Calculations on the reaction I* + H* → HI(g) (recombinative desorption) at two bonded surface atoms (Si-I and Si-H) on otherwise H-saturated Si(110) (1.25 nm² simulation cell) with HSE06-D3(BJ)//r²SCAN+rVV10 (remark: r2SCAN+rVV10 missed its lab check on barriers; other bonds change too) yield an Ea,rev (from adsorbed products) of 0.22 eV and a max(Ej − Ei) over all states i and later states j of the reaction path, including the desorbed state of 3.29 eV.

With B2GP-PLYP-D3(BJ)//ωB97X-D3(BJ), we obtain for the electron-induced dipolar dissociation of gaseous GeCl3(NH2) into Cl⁻ and GeCl2(NH2)⁺ (remark: not checked against measurements) a thermochemical reaction threshold ΔE(0 K) of 7.97 eV.

With optB88-vdW//rev-vdW-DF2, we obtain for ZnI(ads) on Mo(110) (remark: the same calculation in rev-vdW-DF2 missed its lab check; a bond is so stretched that an adsorbate may be little more than its pieces) an E_f [reference phases: Zn(s), HI(g), H2(g)] of -2.80 eV.

Calculations on 2H-WS2:P (P63/mmc, [P] = 3.7×10²⁰ cm⁻³, 1% of S sites) (ordered uncharged dopants in a bulk layered crystal, r2SCAN+rVV10-optimized lattice of the undoped material, spin-orbit effects ignored) with r²SCAN on r²SCAN+rVV10 geometries (remark: the same calculation in HSE06 missed its lab check) yield a calculated Δ(EC − EV) of the pristine host with the same density p of jellium-compensated holes of 0.005 eV, an optical effective mass m*_opt of the dopant-free host with as many holes and a uniform neutralizing background of 0.713 m_0 and a ħω_p (unscreened, undoped host with jellium background, equal hole density) of 0.843 eV.

Calculations on the reaction OH(surface) + HCl(g) → Cl(surface) + H2O(g) on hydroxylated rutile SnO2(110), with 4.7 terminal OH and 4.7 bridging OH per nm², after replacing 7.0 OH per nm² by Cl (1.29 nm² cell) with RPBE//r²SCAN+rVV10 (remark: not checked against measurements; sensitive to the slab's thickness) yield an average reaction energy from zero to this coverage of -0.03 eV and an incremental reaction energy, averaged from 4.7 per nm² up to this coverage of 0.29 eV.

Calculations on an unsupported 4-cation-layer Hf0.5Zr0.5O2 (100) slab cleaved from the tetragonal P42/nmc phase (pristine surface, alternating planes of hafnium and zirconium, indexed using lattice parameters 3.6, 3.6 and 5.2 Å) with r²SCAN+rVV10 (remark: not checked against measurements; the film left that phase as it relaxed, and what it became depends on the search) yield a surface excess energy per unit area relative to the parent crystal, averaged over both sides of 1.480 J m⁻², a relative energy with the bulk monoclinic (P21/c) phase set to zero of 950.9 meV per cation and a size of the vacuum-level shift from one face to the other of 0.00 eV.

With LAK on r²SCAN geometries, we obtain for an O atom (bonded to 2 Ga and 1 Zn; 3.06 Å from the defect) at an O vacancy (charge +2; the missing O was bonded to 2 In and 1 Ga; nearest metals In at 2.4 Å, Ga at 2.6 Å, Ga at 2.8 Å, In at 3.0 Å and Ga at 3.2 Å) in amorphous In-Ga-Zn-O (In:Ga:Zn = 1:2:1) (remark: such values missed their lab check; a learned potential made the glass) a C_Q(¹⁷O) of 5.00 MHz.

With PBE0-D3(BJ)//ωB97X-D3(BJ), we obtain for the gas-phase dissociative ionization e⁻ + SiMe2(OEt)2 → SiMe(OEt)2⁺ + CH3 + 2 e⁻ (remark: not checked against measurements) a thermochemical reaction threshold ΔE(0 K) of 9.72 eV.

Calculations on a Co dopant on a Ta site in CTa in Fm-3m with PBEsol on r²SCAN geometries (remark: not checked against measurements) yield a solution energy of Co relative to bulk Co and bulk Ta of 3.67 eV.

Calculations on CH3N(C)CCHN(CH2)CH2 adsorbed on Ni-terminated δ-Ni2Si(100) (axes b < a < c) with rev-vdW-DF2 (remark: this method missed its lab check) yield an E_f [CH4(g)/NH3(g)/H2(g) reference] of 8.11 eV.

Calculations on Al in place of one Ni atom in the top plane of the ferromagnetic Ni(100) surface with RPBE on rescaled rev-vdW-DF2 geometries (remark: the same calculation in rev-vdW-DF2 missed its lab check on pure metals) yield a formation energy of substitutional Al on the Ni site, referenced to solid Al and ferromagnetic solid Ni of -1.55 eV and a segregation energy ΔE_seg referenced to a like site 5.2 Å beneath the surface (negative values favour this site) of -0.02 eV.

With r²SCAN molecular dynamics, we obtain for the recoil ejection of Al from the surface of bare (110)-oriented RuAl surface (kick along the outward normal to the Al atom, which has 6 Al-Ru and 4 Al-Al bonds to the surface and lies 0.01 Å below the highest atom, 1.00 nm² cell at 0 K, one trajectory after a recoil of 7.821 eV) a highest force resisting the escape of Al from the surface of 2.62 eV/Å, a height gained by the aluminum atom at the force maximum of 1.52 Å, an angle between the flight direction and the surface normal as the Al comes clear of 0 °, a lateral KE of the ejected Al as it comes clear of 0.00 eV, a kinetic energy in the slab upon escape of the aluminum atom of 0.22 eV and a largest substrate-atom displacement u_max at the instant the emitted Al gets clear of 0.17 Å.